DFT results

TlAlPAs (R3m) by PBEsol+D3(BJ) → CBM effective mass 0.04 m_0
ordered Ge$_{1.5}$Si$_{1.5}$N$_4$ (C2), (010) biaxial strain, ε = +2% by LDA → CBM effective mass 0.36 m_0
Cs$_2$Pb$_2$Cl$_3$I$_3$ (P$\bar{4}$m2) by r2SCAN → CBM effective mass 0.38 m_0
GaZrTaO6 (P42nm), at 7.5 GPa by PBE → CBM effective mass 0.88 m_0
Cd4SSe2Te (P3m1) by r2SCAN → CBM effective mass 0.10 m_0
CdZnHf$_4$O$_{10}$ (Amm2) by PBEsol → CBM effective mass 0.49 m_0
BiAlO$_3$ (R3m), at 5 GPa by GLLB-SC → CBM effective mass 0.33 m_0
SrCaSn$_2$O$_6$ (P4/mmm) by r2SCAN → CBM effective mass 0.24 m_0
ordered Al$_{0.75}$Ga$_{0.25}$As (P$\bar{4}$3m) by r2SCAN → CBM effective mass 0.15 m_0
CdCo$_2$O$_4$ (Pmmn) by r2SCAN+rVV10 (remark: doubtful) → CBM effective mass 0.70 m_0
HfSnCl8 (P2) by PBE+D3(BJ) (remark: doubtful) → CBM effective mass 3.09 m_0
Mg2SiGeO6 (Cm) by LDA → CBM effective mass 0.37 m_0
TaNbS$_5$ (Pmn2$_1$) by PBE (remark: doubtful) → CBM effective mass 0.94 m_0
WMoS$_2$Se$_2$ (P3m1), (0001) biaxial strain, ε = -1% by PBE+D3(BJ) → CBM effective mass 0.48 m_0
NaHTa$_2$O$_6$ (R3) by vdW-DF (remark: doubtful) → CBM effective mass 1.93 m_0
CuGaPCl (I212121), -1.5% biaxial strain in the (001) plane, other dimensions held by GLLB-SC (remark: doubtful) → CBM effective mass 0.45 m_0